Crystal  System  Method  Remark  Trap energy above the monoclinic HfO$_{2}$ valence band, +2/0 transition [eV]  Trap energy above the monoclinic HfO$_{2}$ valence band, 0/-2 transition [eV]
V_O with 2 added H near the m-HfO$_{2}$(001)/a-SiO$_{2}$ interface  at a depth of 5.9 Å in monoclinic HfO$_{2}$ from interface 1  TASK  one site in one model; its depth differs with its charge; the same calculation in HSE06 missed its lab check  3.58  4.96